{"compound": "4H-SiC", "space_group": "P63mc", "system": "Mo on Si's site, 4H polytype, quasi-cubic (k) Si site, charge +1, 1 unpaired electron", "method": "GGA-PBEsol", "remark": "rough, as its electronic state depends on the k-points", "nearest-neighbor Mo–C distance [Å]": 1.97, "distance from Mo to each of its 2nd to 3rd closest C neighbors [Å]": 1.98, "4th shortest Mo–C interatomic distance [Å]": 2.00}